Simulation summary

At the r2SCAN+rVV10 level, initially bare NbN(100), after replacing 1.3 N per nm² by O (0.78 nm² cell) (remark: a rebuilt layer, which a real surface needn't reach) shows a mean net atomic charge (Bader) of added O with 1 Nb neighbors of -0.94 e and a mean bonded O-Nb interatomic distance, added O attached to 1 Nb of 1.709 Å. According to RPBE//r2SCAN+rVV10, the etch step F(g) → F (on its neighbour Ge), with none of the surface's bonds parted (the first reaction of F• near the Ge-Ge back bond of (*Ge)(*Si)GeF2; once the site has reacted with 1 F2) on Si0.5Ge0.5(100)-(2×1), with one F on each dimer atom (near the site: one Ge atom starts bonded to Si at 2.37, Ge at 2.43, Ge at 2.44, Ge at 2.45 Å, 1.22 nm² cell) (remark: not checked against measurements; its electronic state is in doubt; one random arrangement of the alloy) has a reaction energy relative to the separated reactants of -2.61 eV. At the harmonic transition-state theory on r2SCAN+rVV10//rev-vdW-DF2 level, the step CHC* → C2* + H* on Si-precovered CsCl-type RuSi(110) (Ru/Si termination, 14.4 Si nm⁻²) (slab cell with a surface area of 0.97 nm²) (remark: the same calculation in rev-vdW-DF2 missed its lab check on clean surfaces' barriers; an adsorbed state may be short-lived; the barrier may be too high, as the path starts above the reactants' lowest state; the surface itself rearranges) shows a decadic logarithm of the forward rate coefficient in s⁻¹ at 200 °C of -7.0, a decadic logarithm of the forward rate coefficient in s⁻¹ at 300 °C of -3.3 and a decadic logarithm of the forward rate coefficient in s⁻¹ at 400 °C of -0.8. At the HSE06 on r2SCAN geometries level, the recoil ejection of NH2 from the surface of NH2/NH3 (3:1) on AlN(0001), one ligand per top Al atom (1.00 nm² cell, 0 K, initial velocity along the outward normal given to the whole NH2 unit, which is anchored by 1 N-Al bond and whose N sits 0.57 Å below the top atom) (remark: not checked against measurements) shows a ΔE for removal of neutral NH2 to infinity (all atoms frozen) of 4.46 eV. According to HSE06, the (P_Si–P_Si) defect complex in zircon-type ZrSiO4 (charge +1, spin 1/2, about Cs symmetry, nucleus: O with 1 Si at 1.61 Å and 2 Zr at 2.18 to 2.21 Å, 2.18 Å from the atom with the most spin) (remark: this charge is never the stable one) has a ¹⁷O principal hyperfine coupling constant (smallest in magnitude) of 2.36 MHz, a ¹⁷O HFC principal value A_ii (second largest in magnitude) of 8.25 MHz, a ¹⁷O HFC principal value A_ii (greatest in magnitude) of 8.72 MHz and a core spin-polarisation contribution to A_iso(¹⁷O) of 0.75 MHz. According to HSE06, the (N_Si–Se_Si) defect complex in diamond cubic silicon [Fd-3m] (N↑ − N↓ equivalent to 0 μB at q = +1 and 1 μB at q = 0) (remark: depends on the cell's size; such values missed their lab check) has an emission bandwidth at 0 K for hole capture by a center of charge 0 of 0.05 eV. At the binary-encounter-Bethe (BEB) theory on G0W0 levels//ωB97X-D3(BJ) level, gaseous SiH(NHtBu) (name: (tert-butylamido)hydridosilicon) (remark: this method missed its lab check) shows a total electron-impact ionization cross section at the peak of 18.2 Å². At the HSE06 level, the (B_Ga–F_i) defect complex in wurtzite gallium nitride [P63mc] (charge 0, spin 1/2, about Cs symmetry, nucleus: Ga with 4 N at 1.94 to 1.96 Å, 2.97 Å from the atom with the most spin, mean of 2 alike) (remark: the isotropic part lacks core polarization) shows a gallium-69 contact hyperfine constant of -3.62 MHz and an axial hyperfine coupling constant b of ⁶⁹Ga (with A∥ = a + 2b) of 0.58 MHz.